Calculated properties

At the r²SCAN shifted to the HSE06 gap level, CaSnN₂ in I4̄2d, #122 shows a calculated excess of the optical onset over the energy gap of 0.04 eV, an absorption threshold for vertical transitions at α = 10 μm⁻¹ of 3.43 eV, a 589 nm absorption coefficient due to k-conserving transitions of 0.00 per μm and an ideal PCE at 0.5 μm absorber thickness (direct transitions only) of 14.4 %.